Simulation summary

| Crystal | Space group | Functional | Surface energy [J/m²] |
|---|---|---|---|
| monoclinic HfTi2Mn8Zn(011) slab | Cm | r2SCAN | 1.9 |
| monoclinic Tl4SnS4(001) slab | C2/m | r²SCAN+rVV10 | 0.2 |